DFT results

crystal, space group, theory, cell volume per atom [Å³/atom]
MgHfN2, "R-3m, No. 166", TM, 11.1